DFT results

At the DD-RSH-CAM level, W6Mo3Se26S16 (space group P3) shows a theoretical electronic band gap from the dielectric-dependent range-separated hybrid DD-RSH-CAM of 2.06 eV.

According to DD-RSH-CAM, CaMoS4 (space group C2/m) has a theoretical electronic band gap from the dielectric-dependent range-separated hybrid DD-RSH-CAM of 2.47 eV.